Calculated properties

compound; symmetry; system; theory; remark; result
HfO2 + 3.12 at.% Be (cation basis), orthorhombic Pbca, antipolar, with 1.56% of O sites empty to balance the dopant charge; -; clamped to the polar phase's (001) plane at -2% biaxial strain, in its own lowest orientation, one quasi-random Hf31BeO63 cell; r2SCAN+rVV10; not checked against measurements; energy relative to the polar Pca21 film -37.4 meV per formula unit
(111)-oriented germanium in which every top surface atom carries one H atom; -; "etch step (*Ge)GeF3 + HF(g) + H2O(g) → *GeH + GeF4(g) + H2O(g) (HF breaking the last Ge-Ge back bond, with H2O as the proton's relay; once the site has reacted with 2 HF), 1.25 nm² cell"; rev-vdW-DF2//r2SCAN+rVV10; "not checked against measurements; a better way to the gas may need less; may include the relief of strain in an etched pit; other bonds change too; the product probably lies well above its usual form"; desorption energy of both gaseous products 0.88 eV
bare (110)-oriented RuAl surface; -; ordered monolayer of the amine C4H11N (R-NH2 → RNH2*, R = butyl), 3.19 molecules per nm², 2 per cell; optB88-vdW on rev-vdW-DF2 geometries; "this kind of calculation missed its lab check; r2SCAN+rVV10's magnetism here may be an artefact; such changes were mostly too negative; noisy by about 0.05 eV"; change in work function on coating -2.30 eV
tantalum(III) nitride; Fm-3m, No. 225; free-standing (110) nanofilm (thickness 0.47 nm), 3 atomic layers; r2SCAN; "magnetic here, unlike the bulk, perhaps spuriously; functionals differ widely on its moments; another spin state competes"; density of states at the Fermi level 0.393 states/(eV atom)
Ga-Zn-O in the amorphous phase (Ga:Zn at. ratio 1:2); -; "O atom (bonded to 1 Ga and 3 Zn; 3.29 Å from the defect) at an O vacancy (charge 0; the missing O was bonded to 1 Ga and 3 Zn; nearest metals Zn at 1.4 Å, Ga at 1.7 Å, Zn at 2.5 Å, Zn at 2.7 Å and Zn at 2.8 Å)"; r2SCAN; "such values missed their lab check; a learned potential made the glass; the sign means little, as η is near 1"; "quadrupole coupling C_Q of ¹⁷O -2.39 MHz; field-gradient asymmetry η 0.98"
α-cristobalite SiO2(101) with 4.9 single silanols per nm²; -; "O atom (in C9H24N3O3Zr; bonded to O and C; accepting 2 H bonds from O) of the adsorbed product of the step O-Zr(NEtMe)3* + O3 → O-Zr(NEtMe)2(NMeCHMe-OOOH)* (earlier: Zr(NEtMe)4 binds at O-H and loses NEtMe as HNEtMe), coverage 0.61 per nm²"; r2SCAN on r2SCAN+rVV10 geometries; "the product may have lower forms; less sure, as electrons probably drifted into a level that the hole pulls down"; "Bader charge of O (with the core hole, counting its charge) -0.32 e; adsorbate's gain of Bader electrons with the core hole (which overstates the charge transfer) 0.11"
BP; F-43m; Ge on P's site at the P core of the 30° Shockley partial, Burgers vector 1/6⟨112⟩, line along ⟨110⟩, glide plane (111), core structure: glide set, with its core atoms paired along the line, one defect per 12.8 Å of line; HSE06 on r2SCAN geometries; not checked against measurements; "most stable charge state (at the core, Fermi level at mid-gap) -1 e; most stable charge state (in the bulk, Fermi level at mid-gap) -1 e"
the reaction Si3H8* → SiH3SiH2SiH2* + H* on Si-terminated MnP-type RhSi(011) (axes b < a < c) precovered with 4.4 PF3 per nm²; -; 1.58 nm² cell; rev-vdW-DF2; "this method missed its lab check on clean surfaces' barriers; the saddle has no imaginary mode on a rigid slab"; reverse activation barrier from the separately adsorbed products 0.49 eV